Calculated properties

[r2SCAN meta-GGA] SnZnSeTe (space group P63mc, hexagonal), freestanding sheet, 1L nanosheet (remark: doubtful): electron affinity = 4.7 eV
[EAM (force field)] MgZrPdAg (space group F-43m): arithmetic mean of the Voigt and Reuss shear moduli = 29.32 GPa, E_Hill = 81.38 GPa, c11 = 130.8 GPa, c12 = 115.5 GPa, c44 = 65.46 GPa, Poisson's ratio (Voigt–Reuss–Hill average) = 0.388
[PBEsol+D3(BJ)] InBi4Se7 (space group P-3m1, trigonal), neutral missing Se atom (site 2 of 4), supercell of 36 atoms: near-Fermi-level density of states (DOS, window half-width ≈ 0.4 eV) = 0.195 states/eV per atom
[vdW-DF-cx] BaZn (space group Pm-3m, cubic), (110)-oriented surface, thickness t = 11.3 Å: near-Fermi-level density of states (DOS, window half-width ≈ 0.2 eV) = 0.770 states/eV per atom
[DFT (PBEsol)] Ba5Au2O8 (space group I4/mmm, tetragonal), neutral O self-interstitial, vs. pure elements, 30 atoms/cell: formation energy = 0.7 eV
[HSE06 hybrid DFT] In2S3 (space group Imm2, orthorhombic): ΔH_f = -0.7 eV per atom; vs experimental value: In2S3 (I41/amd): formation enthalpy = -82.8 kcal/mol, or -0.718 eV/atom (Knudsen mass spectrometry)
[HSE06 hybrid DFT] ReSeTe, neutral Te-on-Se antisite (site 2 of 2) in a sheet, 36-atom cell (remark: doubtful): E_vac − E_VBM = 5.3 eV
[r2SCAN+D3(BJ)] Mo3ReS4Se4 (space group Pmm2, orthorhombic), neutral missing Se atom (next to 3 Mo), vs. pure elements, 24 atoms/cell: formation energy = 3.1 eV